DFT (PBEsol) predicts that Ag2CuSnSe4 (space group I-4) has a softest optical mode frequency at q = 0 (negative if unstable) of 35.22 cm-1. DFT (PBEsol) gives the (100) surface of BaRhGe3 (space group I4mm) (11.3 Å film) a density of states N(E) averaged over approximately E_F ± 0.2 eV of 0.480 states/eV per atom. r2SCAN meta-GGA gives a neutral Cd vacancy defect (site 3 of 3) in monoclinic ordered Cd0.75Zn0.25S (space group Cc) (32 atoms per supercell) (remark: doubtful: the moment doesn't fit the electron count, so bands are partly filled on this k-mesh) a calculated largest eigenvalue gap in the neighborhood of the Fermi level of 1.364 eV and a calculated electronic gap between occupied and empty levels of 0.000 eV. DFT (PBEsol) gives the (100) face of tetragonal ScCo4Sb2 (space group P42/mnm) (3.6 Å thin film) a density of states N(E) averaged over approximately E_F ± 0.2 eV of 1.643 states/eV per atom, a spin polarization around the Fermi energy of -66.41 % and a maximum site-projected spin moment of 1.822 μB. r2SCAN+SOC gives a neutral Ag vacancy defect in tetragonal Mg3La4Ag (space group P4/mmm) (32-atom cell, μ_i = μ_i(pure element)) (remark: doubtful: it includes the strain energy of another functional's geometry) a defect formation enthalpy ΔH_f of 1.23 eV. MACE-MPA-0 (machine-learned potential) gives monoclinic ordered CaZn0.5Cd0.5P (space group P2/m) a volume per atom of 23.3 Å³ per atom. r2SCAN+D3(BJ) gives an ultrathin sheet of monoclinic Sb2STe2 (space group Pm) (1 ML) (remark: doubtful) an E_vac − E_VBM of 5.47 eV. HISS gives the (110) face of triclinic BaSr2CrF8 (space group P-1) (7.1 Å thin film) an EA of 1.26 eV.